DFT results

## NaCa2AsO in P4/mmm
r2SCAN shifted to the HSE06 gap results
n⊥c (λ = 589 nm): 2.71
refractive index nc at 589 nm: 2.98

## LiCeBiS4 in Imma
r2SCAN+rVV10 shifted to the HSE06 gap results
n∞: 2.65
clamped-ion dielectric permittivity ε(∞): 7.01
refractive index at a wavelength of 589 nm: 3.07
optical anisotropy Δn in the long-wavelength limit: 0.072
birefringence at 589 nm: 0.216
direct-transition absorption onset at α = 1 × 10⁴ cm⁻¹: 1.86 eV

## La2SnTe in R-3m
r2SCAN+rVV10 results
absorption cross section per unit volume of a small sphere in water from 400 to 700 nm: 16 μm²/μm³
absorption cross section per unit volume of a small sphere in water from 700 to 1350 nm: 6.9 μm²/μm³

## Cs2GaTiCl6 in Immm
r2SCAN+U+rVV10 results
computed min. direct gap: 1.83 eV

## Sr3AcRhO6 in R-3c
r²SCAN results
V/N: 15.2 Å^3/atom

## CuSbS in Pnma
r²SCAN results
Pugh ratio (K/G): 2.36
speed of sound (longitudinal): 4.30 km s⁻¹
shear-wave speed cs: 2.24 km s⁻¹
mean sound speed: 2.50 km s⁻¹
Debye temp.: 264 K
minimum lattice contribution to the thermal conductivity: 0.61 W/m-K

## Pd6Ag2BAs in R-3
r²SCAN results
real part of the dielectric constant at a wavelength of 633 nm: 0.70
imaginary part of the dielectric function at 633 nm: 21

## Cs3Pm2BiS6 in C2/m
r2SCAN+rVV10 results
⟨q_Bader⟩(Cs): 0.79 e
⟨q_Bader⟩(Pm): 1.96 e
⟨q_Bader⟩(Bi): 1.38 e
⟨q_Bader⟩(S): -1.28 e

## K2Zn(SeO4)2·6H2O in P21/c
r²SCAN results
principal EFG component Vzz at the K site: 0.65 ×10²¹ V/m²
EFG asymmetry parameter η at the K site: 0.85
magnitude of e²qQ/h at the K site: 0.955 MHz
highest K NQR frequency: 0.532 MHz
principal EFG component Vzz at the Zn site: -4.17 ×10²¹ V/m²
EFG asymmetry parameter η at the Zn site: 0.05

## RhAgZn6 in Pmm2
r²SCAN results
average volume of rhodium atoms by Bader partitioning: 18.0 Å³
average volume of silver atoms by Bader partitioning: 17.4 Å³
average volume of zinc atoms by Bader partitioning: 12.9 Å³

## AlPSe in P21/m
r2SCAN+rVV10 results
principal EFG component Vzz at the Se site: 1.45 ×10²¹ V/m²
EFG asymmetry parameter η at the Se site: 0.19

## RbSrMnBr5 in C2/c
r2SCAN+U+rVV10 results
magnetization M: 0.62 Bohr magnetons per atom